Computed values

[r²SCAN+rVV10] KTlTe2 (I4/mcm): average volume per atom = 34.3 Å³/atom